Task: estimate the a collision-limit estimate on r²SCAN-D4//PBE0-D3(BJ) result for the gas-phase reaction Zr(OMe)3(OtBu) → Zr(OMe)3 + OtBu (remark: not checked against measurements).
Answer: log10 k<sub>∞</sub> (s⁻¹), upper bound, 200 °C -30.3, log10 k<sub>∞</sub> (s⁻¹), upper bound, 300 °C -21.4 and log10 k<sub>∞</sub> (s⁻¹), upper bound, 400 °C -15.2